Calculated properties

r²SCAN+rVV10 gives trigonal SrZrTeO6 in P312 a formation energy from the elements of -2.58 eV atom⁻¹. DFT (PBE) predicts that tetragonal Y2Cu5As5 in I4/mmm has a formation energy from the elements of -0.52 eV atom⁻¹. r2SCAN meta-GGA predicts that monoclinic Gd3Pd7P4 in C2/m has a formation energy from the elements of -1.04 eV atom⁻¹. r2SCAN meta-GGA predicts that RhSi in Pnma has a formation energy from the elements of -0.85 eV atom⁻¹. Experiment gives RhSi (P213) a formation enthalpy of -122.17 kJ/mol. DFT (PBEsol) predicts that orthorhombic CoPt4CuAl2 in Amm2 has a formation energy from the elements of -0.64 eV atom⁻¹. optB86b-vdW gives ZrTeSe in P3m1 a formation energy from the elements of -1.13 eV atom⁻¹. r2SCAN meta-GGA gives orthorhombic ScHfF7 in Cmmm a formation energy from the elements of -4.12 eV atom⁻¹. HSE06+D3 gives zinc-blende AlP in F-43m a formation energy from the elements of -0.68 eV atom⁻¹. As measured, it has a formation enthalpy of -164.4 kJ/mol (zincblende, 298.15 K). r2SCAN meta-GGA predicts that trigonal Pb3ZnGe4SiO14 in P3 has a formation energy from the elements of -1.82 eV atom⁻¹. r2SCAN meta-GGA gives monoclinic LiMg6Zn2ScO10 in C2/m a formation energy from the elements of -2.73 eV atom⁻¹. r2SCAN meta-GGA predicts that orthorhombic CaAgSi in Pnma has a formation energy from the elements of -0.39 eV atom⁻¹. r2SCAN meta-GGA predicts that SmPdAu2 in Pmmn has a formation energy from the elements of -0.79 eV atom⁻¹. r2SCAN meta-GGA gives hexagonal CaYPd6 in P6_3/mmc a formation energy from the elements of -0.67 eV atom⁻¹. r2SCAN meta-GGA gives tetragonal NaAlSe2 in I4/mcm a formation energy from the elements of -1.21 eV atom⁻¹. r2SCAN meta-GGA gives orthorhombic K3VO4 in Pnma a formation energy from the elements of -2.36 eV atom⁻¹. r2SCAN meta-GGA gives Y2Pt2Pb in P4/mbm a formation energy from the elements of -1.14 eV atom⁻¹. r2SCAN meta-GGA gives cubic BaTa2O6 in Fm-3m a formation energy from the elements of -3.21 eV atom⁻¹. r2SCAN meta-GGA gives La3Mg3Ni2Al in P-62m a formation energy from the elements of -0.22 eV atom⁻¹. r2SCAN meta-GGA predicts that tetragonal Ti5NiSb2 in I4/mcm has a formation energy from the elements of -0.51 eV atom⁻¹. r²SCAN+rVV10 gives tetragonal KLaSbH in P4/nmm a formation energy from the elements of -0.80 eV atom⁻¹. r2SCAN meta-GGA gives monoclinic HgSeSO7 in P2_1 a formation energy from the elements of -0.83 eV atom⁻¹. r2SCAN meta-GGA predicts that tetragonal BaMg2Pt2 in I4/mmm has a formation energy from the elements of -0.84 eV atom⁻¹. r2SCAN meta-GGA predicts that BaMg2Cu3 in Cmmm has a formation energy from the elements of 0.01 eV atom⁻¹. r²SCAN+rVV10 gives rhombohedral PbGeO3 in R-3 a formation energy from the elements of -1.68 eV atom⁻¹. r²SCAN+rVV10 predicts that tetragonal LuBiO4 in I-4m2 has a formation energy from the elements of -2.16 eV atom⁻¹. r2SCAN meta-GGA predicts that tetragonal AcNiGe in P4/nmm has a formation energy from the elements of -0.61 eV atom⁻¹. r2SCAN meta-GGA predicts that tetragonal Pa2NiIn4Bi2 in I4/mmm has a formation energy from the elements of -0.23 eV atom⁻¹. r²SCAN+rVV10 predicts that Ba5Pt3Sb in R3m has a formation energy from the elements of -0.78 eV atom⁻¹. r2SCAN meta-GGA gives hexagonal TmCuPb in P6_3mc a formation energy from the elements of -0.48 eV atom⁻¹. rev-vdW-DF2 gives orthorhombic Be2ThSe4 in C222 a formation energy from the elements of -1.05 eV atom⁻¹. r2SCAN meta-GGA gives ScAl3SiC4 in P3m1 a formation energy from the elements of -0.39 eV atom⁻¹. r2SCAN meta-GGA gives orthorhombic Sr2Pd2Al in Fdd2 a formation energy from the elements of -0.69 eV atom⁻¹.